| compound | symmetry | case | theory | result |
|---|---|---|---|---|
| CoCdO2 | R-3m | - | r2SCAN meta-GGA | density 7.51 g/cm³; cohesive energy 3.97 eV/atom; states at Fermi level 0.026 per eV per atom |
| Sn4Ti5 | P63/mcm | - | r2SCAN meta-GGA | bulk modulus 112 GPa |
| WTa2B2C2 | P63/mmc | - | r2SCAN meta-GGA | calculated band gap 0.00 eV |
| Mg15CaGe16AsN31 | P1 | - | HSE06 hybrid DFT | calculated band gap with spin-orbit coupling 3.05 eV |
| Li2GeO3 | C2/c | - | r2SCAN meta-GGA | shear modulus 90 GPa; Young's modulus 218 GPa |
| Ga3Ho | Pm-3m | (211) surface plane | r2SCAN meta-GGA | surface energy 0.78 J/m² |
| Ti2Al2Se4S3 | P-3m1 | (0001) surface plane | vdW-DF3-opt2 | surface energy 0.15 J/m² |
| MoWMgN4H2 | P3m1 | - | r2SCAN+rVV10 | net magnetic moment 0.00 μB per atom |